First-principles data

Crystal  System  Method  Remark  Result
reaction Ir(EtCp)(cod)* → Ir(cod)* + (EtCp)* on Ir(111) precovered with 0.6 (EtCp) per nm²  1.61 nm² cell, cod: 1,5-cyclooctadiene  RPBE//rev-vdW-DF2  a lower path, on which other bonds change too, may exist; the saddle is mainly another motion than the bond's breaking; it binds differently on the clean surface; the clean surface's value is doubtful  change in apparent activation energy relative to the clean surface, both measured from the gas phase 0.44 eV
V_Si near the interface of SiO<sub>2</sub> on the polar faces of 4H-SiC  0.7 Å into the 4H-SiC from interface 1, the Si face, (0001), of 4H-SiC against SiO2, at a site bonded to 3 C + 1 O  HSE  one site in one model; the defect moves or rebonds away from this site; includes a wider rearrangement of the stack; this method missed its lab check; includes rebonding  ε<sub>vert</sub>(+2 → +1) − E<sub>VBM</sub> of 4H-SiC 1.93 eV; E<sub>relax</sub> after vertical transition (+2 → +1) 0.76 eV; ε<sub>vert</sub>(+1 → +2) − E<sub>VBM</sub> of 4H-SiC -0.04 eV; E<sub>relax</sub> after vertical transition (+1 → +2) 1.22 eV; total mass-weighted displacement, +2/+1 12.2 amu^½ Å
SiO<sub>2</sub> on fully strained Si<sub>0.75</sub>Ge<sub>0.25</sub>(001) (a<sub>∥</sub> = a_Si)  Si dangling bond (backed by two Si and one Ge, a centre of the Pb family) near the interface, 0.9 Å into the Si0.75Ge0.25 from interface 1, total charge +1, reaction: Si-H → bare Si + H in a nearby bond  r²SCAN  one path at one site in one model; more than one step, with one saddle converged; the products have a lower arrangement; only H's modes are counted; the same calculation in HSE06 missed its lab check  zero-point energy correction to the forward activation energy, with hydrogen -0.072 eV; ΔE<sub>ZPE</sub>‡ (forward, D) -0.051 eV; zero-point contribution to the barrier of the back reaction with hydrogen -0.076 eV; ZPE(transition state) − ZPE(final state) for deuterium -0.054 eV; reaction-energy shift from zero-point motion for ¹H 0.005 eV; zero-point energy contribution to ΔE of reaction, with deuterium 0.003 eV
gaseous Mo(CO)4(CNMe)  name: tetracarbonyl(methyl isocyanide)molybdenum  binary-encounter-Bethe (BEB) theory on Hartree-Fock orbitals with an ωB97M-V threshold  not checked against measurements; Hartree-Fock's electronic state may differ from DFT's  Maxwellian EII rate coefficient at kT_e = 2 eV 1.5e-15 m³/s; Maxwellian EII rate coefficient at kT_e = 3 eV 7.5e-15 m³/s; Maxwellian EII rate coefficient at kT_e = 5 eV 3.5e-14 m³/s; Maxwellian EII rate coefficient at kT_e = 10 eV 1.5e-13 m³/s